{"compound": "monoclinic PbS2Sn", "space_group": "C2/m, #12", "method": "HISS", "calculated band gap [eV]": 0.29, "observed": "PbS2Sn (Pnma): optical gap = 1.05 eV"}
{"compound": "monoclinic Ge8Si3Sn", "space_group": "Cm, #8", "system": "neutral vacancy on the silicon sublattice (V_Si) (next to 3 Ge and 1 Si), 24-atom supercell, referenced to the pure elements", "method": "PBEsol", "remark": "doubtful: it relaxed to a cell whose proportions differ from the given one's by over 8%", "E_form [eV]": 1.37}
{"compound": "cubic MoNbRhTa", "space_group": "F-43m, #216", "system": "neutral vacancy on the rhodium sublattice (V_Rh), 32-atom supercell, referenced to the pure elements", "method": "HSE06", "remark": "doubtful: it includes the strain energy of another functional's geometry", "E_form [eV]": 2.96}
{"compound": "hexagonal GaMg4Pt2Si", "space_group": "P-6m2, #187", "method": "r2SCAN", "formation enthalpy [eV/atom]": -0.70}
{"compound": "orthorhombic Al2AuTi3", "space_group": "Cmmm, #65", "method": "HSE06", "calculated band gap [eV]": 0.00}
{"compound": "rhombohedral As2Cs5Cu", "space_group": "R-3m, #166", "system": "rubidium atom occupying a cesium lattice site (Rb_Cs) (14-fold site), 1/20 substitution", "method": "HSE06", "remark": "doubtful", "calculated largest spacing between adjacent energy levels near the Fermi level [eV]": 1.272, "calculated energy gap between occupied and unoccupied states [eV]": 1.272}
{"compound": "HfZrTi2Sn2S12", "space_group": "P1", "method": "r2SCAN+D3(BJ)", "CBM effective mass [mₑ]": 0.71}
{"compound": "tetragonal AuMg3Zn2", "space_group": "P4/mmm, #123", "system": "aluminum atom occupying a zinc lattice site (Al_Zn), 1/8 substitution", "method": "LDA", "near-Fermi-level density of states (DOS, window half-width ≈ 0.4 eV) [states/eV per atom]": 0.291}
{"compound": "cubic GaMnRuTa", "space_group": "F-43m, #216", "system": "neutral gallium on the ruthenium site (Ga_Ru), 32-atom supercell, referenced to the pure elements", "method": "r2SCAN", "E_form [eV]": 1.65}
{"compound": "tetragonal CoLaP2Pd(110) slab", "space_group": "P4/nmm, #129", "system": "slab thickness = 6.2 Å", "method": "HSE06", "calculated band gap [eV]": 0.00}
{"compound": "orthorhombic K2PtSb2(100) slab", "space_group": "Cmcm, #63", "system": "slab thickness = 13.8 Å", "method": "HSE06", "remark": "doubtful: the cells may differ in a second way, such as a distortion that only some of them made, so their differences needn't come from the stated change", "calculated band gap [eV]": 1.16}
{"compound": "monoclinic LuMg3N3O3Sc2", "space_group": "C2/m, #12", "method": "PBEsol", "polycrystalline longitudinal elastic wave velocity vl [km s⁻¹]": 8.132, "vt (polycrystal) [km s⁻¹]": 5.012, "Debye characteristic temperature from elastic data [K]": 742.7}
{"compound": "triclinic ordered Cu2GeSe0.5S2.5", "space_group": "P1, #1", "method": "HSE12s", "CBM effective mass [mₑ]": 0.21}
{"compound": "Ge2SbTe4", "space_group": "C2/m", "system": "(110) surface, 7.8 Å film", "method": "PBEsol", "surface energy per unit area [J/m^2]": 0.27}
{"compound": "tetragonal CoNi2Zn(110) slab", "space_group": "P4/mmm, #123", "system": "slab thickness = 7.1 Å", "method": "PET-OMat-S (machine-learned potential)", "surface energy per unit area [J/m^2]": 2.01}
{"compound": "monoclinic calcium orthovanadate", "space_group": "C2/m, #12", "system": "tin atom occupying a vanadium lattice site (Sn_V), 1/8 substitution", "method": "PBEsol", "M_tot per cell [μ_B]": 1, "maximum atom-resolved spin moment [μ_B]": 0.477}
{"compound": "monoclinic ordered Al0.25In0.5Ga0.25P0.75Sb0.25", "space_group": "Pm, #6", "method": "SevenNet-0 (machine-learned potential)", "polycrystalline longitudinal elastic wave velocity vl [km s⁻¹]": 4.387, "vt (polycrystal) [km s⁻¹]": 2.243, "Debye characteristic temperature from elastic data [K]": 253.6}
{"compound": "tetragonal Fe2PdPtSi2", "space_group": "P4mm, #99", "system": "ruthenium atom occupying an iron lattice site (Ru_Fe), 1/8 substitution", "method": "r2SCAN", "lattice constant a [Å]": 3.565, "lattice parameter c [Å]": 6.275, "mean dopant-site bond length (CN = 8) [Å]": 2.500, "atomic volume change ΔΩ/Ω0 [%]": 1.969}
{"compound": "SrBiFeTiO6", "space_group": "R3", "system": "N substituting for O (next to 1 Fe and 1 Ti), 1 in 24", "method": "PBEsol", "remark": "not the ground state", "M_tot per cell [μ_B]": 19, "maximum atom-resolved spin moment [μ_B]": 3.807}
{"compound": "tetragonal Ga6La", "space_group": "P4/nbm, #125", "method": "r2SCAN", "near-Fermi-level density of states (DOS, window half-width ≈ 0.4 eV) [states/eV per atom]": 0.230}
{"compound": "hexagonal FeN3Sr3", "space_group": "P63/m, #176", "system": "neutral lithium interstitial defect (Li_i), 28-site supercell", "method": "SOGGA", "near-Fermi-level density of states (DOS, window half-width ≈ 0.4 eV) [states/eV per atom]": 0.412, "M_tot per cell [μ_B]": 0.005, "maximum atom-resolved spin moment [μ_B]": 1.910}
{"compound": "B3 magnesium telluride", "system": "bromine atom occupying a tellurium lattice site (Br_Te), 1/27 substitution", "method": "PBEsol+D3(BJ)-ATM", "remark": "doubtful", "M_tot per cell [μ_B]": 0.000, "maximum atom-resolved spin moment [μ_B]": 0.000}
{"compound": "hexagonal MgNi3(0001) slab", "space_group": "P63/mmc, #194", "system": "slab thickness = 8.2 Å", "method": "SOGGA", "calculated band gap [eV]": 0.00}
{"compound": "TiNb2Mo4Al", "space_group": "R-3m", "system": "(10-10) surface, 3.9 Å film", "method": "HSE06", "calculated band gap [eV]": 0.00}
{"compound": "Ag2GaBS4", "space_group": "I-4", "system": "(100) surface, 8.2 Å film", "method": "HSE06", "calculated lowest direct band-gap energy E_dir [eV]": 2.681}
{"compound": "Sc2IrAl", "space_group": "Fm-3m", "system": "Y substituting for Sc, 1 in 16", "method": "TPSS", "near-Fermi-level density of states (DOS, window half-width ≈ 0.4 eV) [states/eV per atom]": 0.444}
{"compound": "LuVO4", "space_group": "C2/c", "system": "Rh substituting for V, 1 in 4", "method": "HSE06", "lattice constant a [Å]": 4.991, "lattice parameter c [Å]": 11.00, "mean dopant-site bond length (CN = 4) [Å]": 1.835, "atomic volume change ΔΩ/Ω0 [%]": 0.327}
{"compound": "cubic AgAlCuSc", "space_group": "F-43m, #216", "system": "lead atom occupying an aluminum lattice site (Pb_Al), 1/8 substitution", "method": "PET-MAD-S 1.6 (machine-learned potential)", "energy of substitution [eV]": 0.61}
{"compound": "ilmenite nickel titanate(11-20) slab", "space_group": "R-3, #148", "system": "slab thickness = 10.0 Å", "method": "r2SCAN+rVV10", "remark": "not the ground state", "ionisation energy [eV]": 6.63}
{"compound": "cubic AuInScZn", "space_group": "F-43m, #216", "method": "HISS", "near-Fermi-level density of states (DOS, window half-width ≈ 0.4 eV) [states/eV per atom]": 0.262}
{"compound": "Tl2ZrBr6", "space_group": "R-3", "method": "LDA", "remark": "doubtful: it includes the strain energy of another functional's geometry", "formation enthalpy [eV/atom]": -1.42}
{"compound": "tetragonal AlFe2Zn", "space_group": "P4/mmm, #123", "system": "neutral vacancy on the zinc sublattice (V_Zn), 32-atom supercell, referenced to the pure elements", "method": "PBEsol", "E_form [eV]": 1.67}